DFT results

Compound	Case	Theory	Remark	C_Q(¹⁷O) [MHz]	Asymmetry parameter η of the electric field gradient tensor
amorphous InGaZnO₄ quenched at 3 K/ps	O atom (bonded to 1 In and 3 Zn; 3.90 Å from the defect) at an O vacancy holding one H (charge +1; as H on metal; the missing O was bonded to 3 In and 1 Zn; nearest metals In at 2.1 Å, In at 2.1 Å, In at 2.5 Å, Zn at 2.7 Å and Ga at 3.1 Å)	DFT (r2SCAN)	such values missed their lab check; a learned potential made the glass	-1.90	0.39
amorphous mixed oxide of indium, gallium and zinc in the atomic proportions 3:1:2	O atom (bonded to 2 In and 2 Zn; 2.83 Å from the defect) at an O vacancy holding one H (charge +1; as H on metal; the missing O was bonded to 3 In; nearest metals In at 2.1 Å, In at 2.2 Å, In at 2.6 Å, Zn at 3.3 Å and Zn at 3.5 Å)	DFT (r2SCAN)	such values missed their lab check; a learned potential made the glass	-2.57	0.70
amorphous Ga2O3	O atom (bonded to 3 Ga; 2.90 Å from the defect) at an O vacancy holding one H (charge -1; as H on metal; the missing O was bonded to 3 Ga; nearest metals Ga at 1.7 Å, Ga at 1.9 Å, Ga at 2.2 Å, Ga at 2.7 Å and Ga at 3.2 Å)	DFT (r2SCAN)	such values missed their lab check; a learned potential made the glass; metals trap two of the electrons, and in HSE06 such forms are almost never as stable as charge +1	6.45	0.36